Simulation summary

crystal  system  method  remark  ¹⁴N Fermi contact hyperfine constant [MHz]  ¹⁴N anisotropic hyperfine constant b (A∥ = a + 2b) [MHz]  ¹⁴N quadrupole coupling constant e²qQ/h [MHz]  electric field gradient asymmetry parameter  Voronoi spin population of the atom [electrons]  net s-electron spin within the atom's projector augmented-wave sphere [electrons]
beta-trisilicon tetranitride  B_Si–V_N pair, charge -1, spin 1/2, on the N site with 3 Si at a mean 1.73 Å, about Cs symmetry, nucleus: N with 3 Si at 1.73 to 1.74 Å, 4.3 Å from the atom with the most spin, mean of 2 alike  HSE06  this charge is never the stable one  4.11  0.18  -2.34  0.14  0.006  0.001